Simulation summary

With GGA-PBEsol, we obtain for the (11-20) surface of Ni3Ag3Sn2 in R-3m (6.5 Å film) a surface energy of 1.1 J m⁻².
Calculations on a MoAl(110) slab in Fd-3m, No. 227 (8.7 Å film) with LDA (remark: doubtful: it includes the strain energy of another functional's geometry) yield a surface energy of 2.4 J m⁻².
With r²SCAN, we obtain for a VMo(311) slab in Fd-3m, No. 227 (11.0 Å film) a surface energy of 3.3 J m⁻².
Calculations on the (10-10) surface of alpha-NiS in P63/mmc (8.8 Å film) with GGA-PBEsol yield a surface energy of 0.6 J m⁻².
Calculations on a VRh2Ga(100) slab in I4/mmm, No. 139 (5.9 Å film) with HSE (remark: doubtful: it includes the strain energy of another functional's geometry) yield a surface energy of 2.1 J m⁻².
With GGA-PBEsol, we obtain for a TiTa2Mo(010) slab in Immm, No. 71 (9.2 Å film) a surface energy of 2.5 J m⁻².
Calculations on a Sc2AsSb(110) slab in P4/mmm, No. 123 (8.4 Å film) with HISS+SOC (remark: doubtful: it includes the strain energy of another functional's geometry) yield a surface energy of 0.6 J m⁻².
With HSE, we obtain for an YAu2Ga2(100) slab in I4/mmm, No. 139 (7.9 Å film) (remark: doubtful: it includes the strain energy of another functional's geometry) a surface energy of 1.2 J m⁻².
With GGA-PBEsol, we obtain for a Sc2Se3(010) slab in Fddd, No. 70 (8.0 Å film) a surface energy of 0.5 J m⁻².
Calculations on a Ba2AuSe(001) slab in Cmcm, No. 63 (11.8 Å film) with HSE (remark: doubtful: it includes the strain energy of another functional's geometry) yield a surface energy of 0.5 J m⁻².
Calculations on a TiTa2W2Mo4(001) slab in C2/m, No. 12 (13.4 Å film) with r²SCAN yield a surface energy of 2.9 J m⁻².
Calculations on a NaCl-type AgF(001) slab (12.2 Å film) with GGA-PBEsol yield a surface energy of 0.3 J m⁻².
With optB86b-vdW, we obtain for the (001) surface of PdAu2Al6 in Immm (19.0 Å film) (remark: doubtful: it includes the strain energy of another functional's geometry) a surface energy of 1.4 J m⁻².
Calculations on a SrTe2(100) slab in I4/mcm, No. 140 (3.5 Å film) with GGA-PBEsol yield a surface energy of 0.5 J m⁻².
Calculations on a CdGa4Bi4S(010) slab in R3m, No. 160 (4.4 Å film) with HISS (remark: doubtful: it includes the strain energy of another functional's geometry) yield a surface energy of 0.3 J m⁻².
With MEAM (force field), we obtain for a Co6Pd(100) slab in I4/mmm, No. 139 (5.1 Å film) (remark: doubtful: the cells may differ in a second way, such as a distortion that only some of them made, so their differences needn't come from the stated change) a surface energy of 2.3 J m⁻².